Simulation summary

Q: What does full matrix elements in PBEsol, on HSE06's bands give for InGa3N4 [Pmn21]?
A: The mobility of electrons from a full-matrix-element calculation is 1800 cm2/V·s.

Q: What does full matrix elements in PBEsol, on HSE06's bands give for spinel Ga2MgO4 (carriers: electrons)?
A: The mobility of electrons from a full-matrix-element calculation is 340 cm2/V·s.